Calculated properties

| crystal | symmetry | system | theory | volume [Å³/atom] |
|---|---|---|---|---|
| CoNa2O7V2 | P-421m, No. 113 | - | PBE+U | 15 |
| Ge2Si | C2/m | at 2 GPa | PBE | 22 |
| Li2H2PCl | Amm2 | - | PBE+D3(BJ) | 14 |
| Al3As3GaP | Cm, No. 8 | - | PBE | 23 |